DFT results

HSE06@PBE run on ordered Hf₀.₇₅Zr₀.₂₅O₂ [I4̄2m], +2% biaxial strain in the (001) plane, other dimensions held finished: theoretical minimum direct energy gap = 6.216 eV
DFT (r2SCAN) run on strontium borophosphate [P3₂21], on the lattice of BaBPO5 finished: theoretical minimum direct energy gap = 5.797 eV